Crystal; Symmetry; Theory; Result
gallium sesquioxide; Cc; DFT-PBEsol; "maximum thickness-shear electromechanical coupling coefficient k² 16.6 %; largest thin-film transverse piezoelectric coefficient e31,f 1.73 C/m²; largest ratio of the squared effective piezoelectric coefficient e31,f to the absolute permittivity 17.2 GPa"
Li2SrSnS4; I-42m; DFT-PBEsol; "maximum thickness-shear electromechanical coupling coefficient k² 7.3 %; largest thin-film transverse piezoelectric coefficient e31,f 0.65 C/m²; largest ratio of the squared effective piezoelectric coefficient e31,f to the absolute permittivity 4.1 GPa"
BiInMoO6; Pca2_1; DFT-r2SCAN; "maximum thickness-shear electromechanical coupling coefficient k² 21.3 %; largest thin-film transverse piezoelectric coefficient e31,f 1.35 C/m²; largest ratio of the squared effective piezoelectric coefficient e31,f to the absolute permittivity 7.0 GPa"
Li2HgCl4; I-42m; DFT-PBEsol; "maximum thickness-shear electromechanical coupling coefficient k² 15.3 %; largest thin-film transverse piezoelectric coefficient e31,f 0.34 C/m²; largest ratio of the squared effective piezoelectric coefficient e31,f to the absolute permittivity 1.7 GPa"
CaMgF4; Cmc2_1; DFT-r2SCAN; maximum thickness-shear electromechanical coupling coefficient k² 59.2 %